| crystal | space group | case | method | remark | specific surface energy [J m⁻²] |
|---|---|---|---|---|---|
| Li2Ca2SiTe | Pmc21 | (001) surface | r²SCAN | may be polar | 0.7 |
| monoclinic MgAl$_2$SnN$_4$ | Pc | (210) surface | r²SCAN | may be polar | 2.1 |
| monoclinic CuSiO$_3$ | C2/m | (100) surface | r2SCAN+U+rVV10 | - | 0.3 |
| rhombohedral In$_7$AsP$_6$ | R3 | (21$\bar{3}$4) surface | r2SCAN+rVV10 | - | 0.8 |
| orthorhombic Tl$_3$NbS$_4$ | Pnma | (110) surface | r2SCAN+rVV10 | - | 0.3 |
| monoclinic SrHgCd$_2$GeS$_6$ | Cc | (20$\bar{1}$) surface | r²SCAN | - | 0.4 |
| monoclinic HfNb$_{11}$N$_{20}$ | Pm | (40$\bar{1}$) surface | r²SCAN | - | 1.0 |
| K7Sc8SbSe18 | C2/m | (100) surface | r2SCAN+rVV10 | - | 0.6 |